Calculated properties

We ran ωB97M-V//ωB97X-D3(BJ) on the gas-phase oxidative addition Rh(Me-amd)(CO)2 + H2 → RhH2(Me-amd)(CO)2 (Me-amd: N,N'-dimethylacetamidinate) (remark: this method missed its lab check on activation energies) and found that its Δ‡H at 298 K (singlet PES, referenced to separated reactants) is 73.7 kJ mol⁻¹.